A lithium-for-mercury substitution in Hg2GeO4 (Fddd) was studied in DD-RSH-CAM (remark: further charges may be stable), where its (-/+) transition level above the valence band equals 1.34 eV and its (-/+) transition level below the conduction band equals 1.84 eV.
A nickel-for-copper substitution in Ga2CuAgSe4 (I-4) (in the growth that favours it most) was studied in r2SCAN with HSE06 band edges, where its defect formation energy E^f for a mid-gap Fermi level equals 0.44 eV.
The (001) surface of AgCuS (Pnma) (ending in S over Ag, from the bulk band edges) was studied in HSE06, where its electron affinity (EA) equals 4.65 eV.
Within HSE06, Cl on Te's site next to Cl on Te's site in ZnTe (F-43m) (remark: the host may rearrange around Cl_Te–Cl_Te(0); the host may rearrange around Cl_Te–Cl_Te(-2)) is found to have a (2-/0) transition level above the valence band of 2.15 eV and a (2-/0) transition level below the conduction band of 0.09 eV.